Calculated properties

Mg3Pd6Al (space group P21/m); DFT (r2SCAN); mean Bader basin volume (Mg): 5.4 Å³; mean Bader basin volume (Pd): 21.5 Å³; mean Bader basin volume (Al): 6.6 Å³
Sc₃Zn₂Ga (space group P3̄m1, no. 164); DFT (r2SCAN); mean Bader basin volume (Sc): 12.2 Å³; mean Bader basin volume (Zn): 23.5 Å³; mean Bader basin volume (Ga): 27.3 Å³
CrP (space group Pnma); DFT (r2SCAN); mean Bader basin volume (Cr): 9.9 Å³; mean Bader basin volume (P): 18.0 Å³
Na₄AuPu₃S₈ (space group C2/m, no. 12); DFT (r2SCAN); mean Bader basin volume (Na): 9.6 Å³; mean Bader basin volume (Au): 21.6 Å³; mean Bader basin volume (Pu): 19.9 Å³; mean Bader basin volume (S): 31.4 Å³
Ti2Ta6V (space group C2/m); DFT (r2SCAN); mean Bader basin volume (Ti): 11.6 Å³; mean Bader basin volume (Ta): 20.1 Å³; mean Bader basin volume (V): 13.6 Å³
Ba₃Zn₁₁ (space group Immm, no. 71); DFT (r2SCAN); mean Bader basin volume (Ba): 27.7 Å³; mean Bader basin volume (Zn): 21.4 Å³
CrAu₅ (space group Cmmm, no. 65); DFT (r2SCAN); mean Bader basin volume (Cr): 11.2 Å³; mean Bader basin volume (Au): 18.4 Å³
SrMg4In8 (space group I4/mmm); DFT (r2SCAN); mean Bader basin volume (Sr): 22.2 Å³; mean Bader basin volume (Mg): 8.0 Å³; mean Bader basin volume (In): 34.2 Å³